Task: estimate the DFT-r2SCAN result for Ca2ZrTiGe2O10 (space group P-1).
Answer: effective static dielectric constant seen by a point charge 20.2

Task: estimate the DFT-r2SCAN result for Cs2AuPS4 (space group Pbcm).
Answer: effective static dielectric constant seen by a point charge 7.2

Q: What does r2SCAN+rVV10 give for ordered BeTe0.6Se0.4 (space group C2)?
A: The effective static dielectric constant seen by a point charge is 8.0.

Q: What does r2SCAN+rVV10 give for AlAsSe3 (space group P21)?
A: The effective static dielectric constant seen by a point charge is 15.4.

Q: What does DFT-r2SCAN give for ordered Cu3Ta0.5Nb0.5Se4 (space group F-43m)?
A: The effective static dielectric constant seen by a point charge is 7.0.

Q: What does DFT-r2SCAN give for ordered Sr0.8Ca0.2O (space group I4/m)?
A: The effective static dielectric constant seen by a point charge is 19.1.

Task: estimate the DFT-r2SCAN result for the strontium silver scandium oxide Sr2AgScO4 (space group P21/c).
Answer: effective static dielectric constant seen by a point charge 16.6

Task: estimate the r2SCAN+rVV10 result for the barium sulfide Ba2S3 (space group I41md).
Answer: effective static dielectric constant seen by a point charge 12.7

Q: What does DFT-r2SCAN give for LiGe3P3 (space group Pbam)?
A: The effective static dielectric constant seen by a point charge is 14.0.

Q: What does DFT-r2SCAN give for the barium lanthanum tantalum oxide Ba2LaTaO6 (space group C2/m)?
A: The effective static dielectric constant seen by a point charge is 38.0.

Q: What does r2SCAN+rVV10 give for ordered KTe0.5Se1.5 (space group P21/c)?
A: The effective static dielectric constant seen by a point charge is 6.6.

Task: estimate the DFT-r2SCAN result for CsSnS3 (space group P-1).
Answer: effective static dielectric constant seen by a point charge 8.3

Q: What does DFT-r2SCAN give for thortveitite-type Sc2Ge2O7?
A: The effective static dielectric constant seen by a point charge is 16.9.

Task: estimate the DFT-r2SCAN result for AsTeS2 (space group P1).
Answer: effective static dielectric constant seen by a point charge 6.5

Q: What does DFT-r2SCAN give for Ca3Al2As4 (space group C2/c)?
A: The effective static dielectric constant seen by a point charge is 17.3.

Task: estimate the r2SCAN+rVV10 result for CsK2Sb (space group Fm-3m).
Answer: effective static dielectric constant seen by a point charge 13.3

Task: estimate the r2SCAN+rVV10 result for BaIn2Te2Se2 (space group F222).
Answer: effective static dielectric constant seen by a point charge 11.5

Q: What does DFT-r2SCAN give for ZnGeAsP (space group Cc)?
A: The effective static dielectric constant seen by a point charge is 13.5.

Q: What does DFT-r2SCAN give for the sodium copper tantalum selenide Na2CuTaSe4 (space group P-42m)?
A: The effective static dielectric constant seen by a point charge is 4.1.